DFT results

According to HSE06+SOC, holes in lanthanum silver bismuth sulfide (LaAg₂BiS₄) (No. 10) has a (S²σ/τ)_max at T = 300 K of 26 ×10¹⁰ W/(m K² s), a (S²σ/τ)_max at T = 600 K of 61 ×10¹⁰ W/(m K² s) and a (S²σ/τ)_max at T = 900 K of 86 ×10¹⁰ W/(m K² s).
According to r²SCAN, rutile MgF2 (P42/mnm) has a cv at 298 K of 0.965 J g⁻¹ K⁻¹.
According to r²SCAN, V2S3 (P-1) has an average on-site force constant of V of 142 N/m and an average on-site force constant of S of 150 N/m.
At the HSE level, Gd3SbO7 (Cmcm) shows a high-frequency dielectric constant ε∞ of 3.89, a refractive index n of 1.97, a birefringence of 0.007, an optical reflectivity at photon energies below Eg of 0.107 and an electronic polarisability of 17.7 Å³ per formula unit.
According to r²SCAN, nickel zirconium chloride (NiZr₆Cl₁₅) (No. 229) has a single-axis rms displacement u_rms (Ni, 0 K) of 0.040 Å, a single-axis rms displacement u_rms (Zr, 0 K) of 0.040 Å and a single-axis rms displacement u_rms (Cl, 0 K) of 0.060 Å.
According to r²SCAN, calcium platinum fluoride (CaPtF₆) (No. 163) has an average vibrational frequency of the calcium atoms of 221 cm^-1, an average vibrational frequency of the platinum atoms of 193 cm^-1 and an average vibrational frequency of the fluorine atoms of 319 cm^-1.
At the r2SCAN+SOC level, holes in terbium magnesium germanide (Tb₂MgGe₂) (No. 127) (remark: The undoped crystal's own electrons and holes change the coefficient by 10 μV/K or more up to 10²¹ per cm³ at 300 K, up to 10²¹ at 600 K and up to 10²¹ at 900 K, and the second set's often at heavier doping and lower temperature too. Those values hang on the overlap, and on giving electrons and holes the same relaxation time. r2SCAN can close a real gap. In the DFT code and without spin-orbit coupling, HSE06 gives these bands no gap) shows a thermopower at 600 K for a doping level of 1e+18 cm⁻³ of 4 μV/K, a thermopower at 600 K for a doping level of 1e+19 cm⁻³ of 4 μV/K, a thermopower at 600 K for a doping level of 1e+20 cm⁻³ of 4 μV/K and a thermopower at 600 K for a doping level of 1e+21 cm⁻³ of 3 μV/K.
According to r2SCAN and HSE06, Gd2Si2O7 (P-1) has a strongest IR peak position of 840 cm^-1, a highest infrared intensity among the vibrational modes of 652 km/mol, a sum of infrared (IR) band intensities of 8836 km/mol and a highest polar longitudinal optical phonon frequency of 1080 cm^-1.